CoCp(CO)2 adsorbed on amorphous HfO2 with 6.7 F per nm², coverage 0.84 per nm², intact by r2SCAN+rVV10 (remark: one small patch, and a learned potential made the glass; the surface is metastable, as it has a lower form) => d_min(Co_ads-Hf_surf) 3.37 angstrom, d_min(O_ads-Hf_surf) 2.48 angstrom, largest Δr(Co–C) upon adsorption 0.036 angstrom, largest change in d(C–C) from the free to the adsorbed molecule 0.015 angstrom, largest Δr(C–O) upon adsorption 0.014 angstrom